Calculated properties

Calculations on Rb3MnO4 in C2 with r²SCAN+U yield an electron effective mass at 6° from the normal to the bc plane of 6.1 mₑ, a conduction-band effective mass along b of 6.8 mₑ and a me* at 6° from c of 9.8 mₑ.
With r2SCAN, we obtain for Ir3LaNi2 in No. 191 a B0 of 214 GPa.